DFT results

compound & symmetry & method & relative contribution of polar optical phonons to hole scattering in the pure crystal at 900 K [%] & best-to-worst-axis S²σ ratio at 900 K from AMSET, at the hole concentration that maximises the best-axis S²σ & AMSET best-axis power factor S²σ at optimal hole doping at 900 K [μW/(cm K²)] & AMSET electrical conductivity at 900 K for a hole concentration of 10¹⁹ cm⁻³ [S/cm] & AMSET carrier mobility at a p-type doping level of 10¹⁹ cm⁻³ and T = 900 K [cm2/V·s] \\
\hline
SrCaSi & Pnma & AMSET without the carriers' screening of phonons (r2SCAN's bands fitted to HSE06's, with spin-orbit coupling) & 88 & 5.6 & 11.1 & 7 & 5 \\
Sr2Cu2ZrS5 & C2/m & AMSET without the carriers' screening of phonons (r2SCAN's bands fitted to HSE06's, with spin-orbit coupling) & 99 & 7.1 & 10.4 & 4 & 3 \\